Calculated properties

LiNaKP (R3m) was studied in GGA-PBEsol, where its density ρ equals 1.607 g/cc, its mean nearest-neighbor separation equals 2.829 Å, its unit-cell edge length a equals 4.565 Å, its c equals 17.18 Å and its P-site bond length averaged over the 6 nearest neighbours equals 2.736 Å.
Within r²SCAN, In5Mg3Au4 (P-43m) is found to have a density ρ of 8.771 g/cc, a mean nearest-neighbor separation of 2.796 Å, a unit-cell edge length a of 6.476 Å and an Au-site bond length averaged over the 8 nearest neighbours of 2.804 Å.
Zn6Ir (Fm-3m) was studied in r²SCAN, where its density ρ equals 9.280 g/cc, its mean nearest-neighbor separation equals 2.644 Å, its unit-cell edge length a equals 7.479 Å and its Ir-site bond length averaged over the 12 nearest neighbours equals 2.644 Å.
HgCd6SeTe6 (R3m) was studied in r²SCAN, where its density ρ equals 5.930 g/cc, its mean nearest-neighbor separation equals 2.800 Å, its unit-cell edge length a equals 4.603 Å, its c equals 78.73 Å and its Hg-site bond length averaged over the 4 nearest neighbours equals 2.782 Å.
Within r²SCAN, GaIn (Cmcm) is found to have a density ρ of 6.844 g/cc, a mean nearest-neighbor separation of 2.968 Å, a unit-cell edge length a of 3.101 Å, a length of lattice vector b of 16.69 Å, a c of 3.462 Å and a Ga-site bond length averaged over the 12 nearest neighbours of 3.072 Å.
SnSe (P63mc) was studied in r2SCAN+rVV10, where its density ρ equals 5.708 g/cc, its mean nearest-neighbor separation equals 2.731 Å, its unit-cell edge length a equals 4.043 Å, its c equals 16.25 Å and its Sn-site bond length averaged over the 3 nearest neighbours equals 2.731 Å. In the lab, SnSe (orthorhombic, Pnma) shows a density of 6.179 g/cm³ (300 K).
Within HSE, V2GaAlO8 (Cm) is found to have a density ρ of 4.120 g/cc, a mean nearest-neighbor separation of 1.751 Å, a unit-cell edge length a of 11.78 Å, a length of lattice vector b of 3.600 Å, a c of 6.511 Å and a ∠(a, c) of the conventional cell of 107.5 °.
Within r²SCAN, CdZnPt4Sc2 (Cmmm) is found to have a density ρ of 13.33 g/cc, a mean nearest-neighbor separation of 2.797 Å, a unit-cell edge length a of 5.876 Å, a length of lattice vector b of 7.544 Å, a c of 5.890 Å and a mean nearest-neighbour (NN) distance of zinc for a coordination number of 12 of 2.838 Å.
Within r²SCAN, Hf3As4 (I-43d) is found to have a density ρ of 10.40 g/cc, a mean nearest-neighbor separation of 2.751 Å, a unit-cell edge length a of 8.109 Å and a Hf-site bond length averaged over the 8 nearest neighbours of 2.808 Å.
GeCd2Zn3O6 (R3) was studied in r²SCAN, where its density ρ equals 6.032 g/cc, its mean nearest-neighbor separation equals 1.967 Å, its unit-cell edge length a equals 5.693 Å, its c equals 17.35 Å and its Ge-site bond length averaged over the 4 nearest neighbours equals 2.175 Å.
Within r²SCAN, VB3 (R-3m) is found to have a density ρ of 4.123 g/cc, a mean nearest-neighbor separation of 1.847 Å, a unit-cell edge length a of 5.178 Å, a c of 8.677 Å and a V-site bond length averaged over the 12 nearest neighbours of 2.253 Å.
K2Rb2SeTe (R3m) was studied in r²SCAN, where its density ρ equals 2.814 g/cc, its mean nearest-neighbor separation equals 3.451 Å, its unit-cell edge length a equals 5.752 Å, its c equals 28.15 Å, its mean nearest-neighbour (NN) distance of rubidium for a coordination number of 4 equals 3.523 Å and its mean nearest-neighbour (NN) distance of potassium for a coordination number of 4 equals 3.522 Å.
ZrSnNa2SeS3 (Pm) was studied in r²SCAN, where its density ρ equals 3.932 g/cc, its mean nearest-neighbor separation equals 2.698 Å, its unit-cell edge length a equals 6.958 Å, its length of lattice vector b equals 3.919 Å, its c equals 7.063 Å and its ∠(a, c) of the conventional cell equals 109.1 °.
CoMo2P (Amm2) was studied in GGA-PBEsol, where its density ρ equals 8.972 g/cc, its mean nearest-neighbor separation equals 2.282 Å, its unit-cell edge length a equals 3.324 Å, its length of lattice vector b equals 3.508 Å, its c equals 8.947 Å and its average Mo-site bond length (first coordination sphere) equals 2.649 Å.
Within r²SCAN, BeZnSe2 (P-4m2) is found to have a density ρ of 4.855 g/cc, a mean nearest-neighbor separation of 2.308 Å, a mean nearest-neighbour (NN) distance of zinc for a coordination number of 4 of 2.428 Å and a mean nearest-neighbour (NN) distance of beryllium for a coordination number of 4 of 2.269 Å.
BeSe (beryllium selenide) (P42/mnm) was studied in r²SCAN, where its density ρ equals 4.058 g/cc, its mean nearest-neighbor separation equals 2.213 Å, its unit-cell edge length a equals 6.268 Å, its c equals 3.666 Å and its Se-site bond length averaged over the 4 nearest neighbours equals 2.237 Å. When BeSe (F-43m) is measured, the density is 4.32 g/cm³.
SnHgAg2Se3S (Cm) was studied in r²SCAN, where its density ρ equals 6.130 g/cc, its mean nearest-neighbor separation equals 2.528 Å, its unit-cell edge length a equals 8.377 Å, its length of lattice vector b equals 8.485 Å, its c equals 7.409 Å and its ∠(a, c) of the conventional cell equals 124.2 °.
Al4LuY3 (Im-3m) was studied in r²SCAN, where its density ρ equals 4.982 g/cc, its mean nearest-neighbor separation equals 3.098 Å, its unit-cell edge length a equals 7.155 Å, its mean nearest-neighbour (NN) distance of yttrium for a coordination number of 8 equals 3.098 Å and its mean nearest-neighbour (NN) distance of lutetium for a coordination number of 8 equals 3.098 Å.
HgO (mercury oxide) (P63mc) was studied in r²SCAN, where its density ρ equals 10.52 g/cc, its mean nearest-neighbor separation equals 2.225 Å, its unit-cell edge length a equals 3.837 Å, its c equals 5.365 Å and its Hg-site bond length averaged over the 4 nearest neighbours equals 2.287 Å. Experiment gives HgO (montroydite, orthorhombic, Pnma) a density of 11.14 g/cm³.
Within HSE06+D3, Rh2Cl2IBr3 (P1) is found to have a density ρ of 4.989 g/cc, a mean nearest-neighbor separation of 2.425 Å, a unit-cell edge length a of 6.202 Å, a length of lattice vector b of 6.285 Å, a c of 6.558 Å and a mean nearest-neighbour (NN) distance of iodine for a coordination number of 2 of 2.601 Å.
Within r²SCAN, PbHf10Si (C2/m) is found to have a density ρ of 13.06 g/cc, a mean nearest-neighbor separation of 2.997 Å, a unit-cell edge length a of 8.695 Å, a length of lattice vector b of 8.403 Å, a c of 7.359 Å and a ∠(a, c) of the conventional cell of 107.2 °.
Ti2SeO (P-62m) was studied in r²SCAN, where its density ρ equals 5.771 g/cc, its mean nearest-neighbor separation equals 2.379 Å, its unit-cell edge length a equals 5.472 Å, its c equals 6.350 Å, its mean nearest-neighbour (NN) distance of oxygen for a coordination number of 6 equals 2.399 Å and its mean nearest-neighbour (NN) distance of selenium for a coordination number of 6 equals 2.440 Å.
Zn3Zr4Ti (P4/mmm) was studied in GGA-PBEsol, where its density ρ equals 6.897 g/cc, its mean nearest-neighbor separation equals 2.889 Å, its unit-cell edge length a equals 3.106 Å, its c equals 15.19 Å and its Ti-site bond length averaged over the 12 nearest neighbours equals 3.016 Å.
HfSi4C5 (Cm) was studied in GGA-PBEsol, where its density ρ equals 5.182 g/cc, its mean nearest-neighbor separation equals 1.763 Å, its unit-cell edge length a equals 9.911 Å, its length of lattice vector b equals 2.977 Å, its c equals 8.210 Å and its ∠(a, c) of the conventional cell equals 111.8 °.
Within r²SCAN, Au6NbTa2 (R-3m) is found to have a density ρ of 17.61 g/cc, a mean nearest-neighbor separation of 2.702 Å, a unit-cell edge length a of 8.056 Å, a c of 8.239 Å, a mean nearest-neighbour (NN) distance of niobium for a coordination number of 14 of 2.976 Å and a mean nearest-neighbour (NN) distance of tantalum for a coordination number of 14 of 2.978 Å.
Within HSE, InSbO4 (indium antimonate) (F-43m) is found to have a density ρ of 2.866 g/cc, a mean nearest-neighbor separation of 1.866 Å, a unit-cell edge length a of 8.865 Å and a Sb-site bond length averaged over the 4 nearest neighbours of 1.839 Å. In the lab, InSbO4 (tetragonal, P42/mnm) shows a density of 6.89 g/cm³ (calculated from lattice parameters).
Pd2NiTi (P4/mmm) was studied in r²SCAN, where its density ρ equals 9.691 g/cc, its mean nearest-neighbor separation equals 2.676 Å, its mean nearest-neighbour (NN) distance of nickel for a coordination number of 12 equals 2.685 Å and its mean nearest-neighbour (NN) distance of palladium for a coordination number of 12 equals 2.685 Å.
NiPt (R-3m) was studied in r²SCAN, where its density ρ equals 15.74 g/cc, its mean nearest-neighbor separation equals 2.631 Å, its unit-cell edge length a equals 2.700 Å, its c equals 12.71 Å and its Pt-site bond length averaged over the 12 nearest neighbours equals 2.666 Å.
Within HSE, Ba4SeSH4 (Cmmm) is found to have a density ρ of 4.686 g/cc, a mean nearest-neighbor separation of 2.789 Å, a unit-cell edge length a of 5.843 Å, a length of lattice vector b of 13.79 Å, a c of 5.844 Å and a mean nearest-neighbour (NN) distance of selenium for a coordination number of 8 of 3.446 Å.
CaSe (calcium monoselenide) (R3m) was studied in r²SCAN, where its density ρ equals 3.717 g/cc, its mean nearest-neighbor separation equals 2.968 Å, its unit-cell edge length a equals 4.127 Å, its c equals 21.63 Å and its Ca-site bond length averaged over the 6 nearest neighbours equals 2.988 Å. As measured, CaSe (Fm-3m) has a density of 3.82 g/cm³.
Cd2Ir (Fm-3m) was studied in r²SCAN (remark: doubtful: two programs disagree under PBEsol), where its density ρ equals 10.97 g/cc.
Within HSE, CuAgCdGeS2Te2 (P1) is found to have a density ρ of 5.460 g/cc, a mean nearest-neighbor separation of 2.430 Å, a unit-cell edge length a of 5.947 Å, a length of lattice vector b of 5.950 Å, a c of 7.055 Å and a mean nearest-neighbour (NN) distance of copper for a coordination number of 2 of 2.323 Å.